Formula, System, Theory, Remark, Result
homogeneous gas-phase silylation step In(CH3)3 + SiHCl3 → In(SiCl3)(CH3)2 + CH4, -, r2SCAN-D4//ωB97X-D3(BJ), not checked against measurements, Δ_rH(298 K) -63.2 kJ mol⁻¹
vapor-phase ligand metathesis of TiCl4 with Si2H6 giving TiHCl3 and SiH3SiH2Cl, -, PW6B95-D3(BJ)//ωB97X-D3(BJ), not checked against measurements, Δ_rH(298 K) 88.0 kJ mol⁻¹
gas-phase reaction Rh(MeCp)(chd) → Rh(cyclo[CH2CHCHCHCHCH])(MeCp) + H, "chd: 1,3-cyclohexadiene", ωB97M-V//PBE0-D3(BJ), not checked against measurements, Δ_rH(298 K) 341.1 kJ mol⁻¹
gas-phase reaction Te(OiPr)2 + NH3 → Te(NH2)(OiPr) + iPrOH, -, r2SCAN-D4//PBE0-D3(BJ), not checked against measurements, ΔH_rxn at 298 K 14.0 kJ mol⁻¹
the gas-phase protolysis SiCl(CH3)3 + HCOOH → SiCl(CH3)2(OCHO) + CH4, -, CCSD(T)//ωB97X-D3(BJ), -, Δ_rH(298 K) -99.4 kJ mol⁻¹
gas-phase reaction ZnCl2 + NH3 → ZnCl(NH2) + HCl, -, CCSD(T)//PBE0-D3(BJ), not checked against measurements, ΔH_rxn at 298 K 96.0 kJ mol⁻¹
gas-phase reaction HN(CH3)2 + SiH(OSiH3)3 → H2 + Si(OSiH3)3(N(CH3)2), second reactant: a molecular model of a hydride; surface modeled: silica, PBE0-D3(BJ)//ωB97X-D3(BJ), not checked against measurements, Δ_rH(298 K) -64.2 kJ mol⁻¹
gas-phase oxidative addition Pt(acac)2 + NH3 → PtH(acac)2(NH2), acac: acetylacetonate, r2SCAN-D4//ωB97X-D3(BJ), "the same calculation in ωB97M-V missed its lab check on transition metals' reaction enthalpies; a species has a lower, rearranged form", Δ_rH(298 K) 65.5 kJ mol⁻¹